Simulation summary

[r2SCAN] C2 Ga1 Zr3 in P63/mmc, #194: unit-cell parameter a = 3.346 angstrom, c-axis lattice parameter = 19.48 angstrom
[HSE06] Se2 Ta1, substitutional Te on the Se site in a sheet, 1 in 24: computed HOMO-LUMO gap = 0.000 eV
[optB88-vdW] Al3 Ni2 Y1 in P6/mmm, #191: DOS within ~0.4 eV of EF = 0.464 states/eV per atom
[PBEsol] Ag1 In1 Te3 Zr1 in P21/m, #11, (010) slab, 10.2 Å film: WF = 4.71 eV
[r2SCAN+rVV10] θ-TaN: DOS within ~0.4 eV of EF = 0.037 states/eV per atom
[HSE06] In3Ga3As2Sb4 in P3m1, Cd substituting for In (site 1 of 3), 1 in 9 (remark: doubtful): net μ_spin per cell = 0.500 Bohr magnetons, largest atomic spin magnetic moment = 0.077 Bohr magnetons
[PBEsol] As2 Be1 Cs4 in R-3m, #166: V/N = 41.4 Å^3/atom
[BEEF-vdW] Bi1 Fe1 O4 in I41md, #109, neutral missing Bi atom, 36-atom cell, from the pure elements (remark: doubtful: it includes the strain energy of another functional's geometry): defect formation energy = 2.80 eV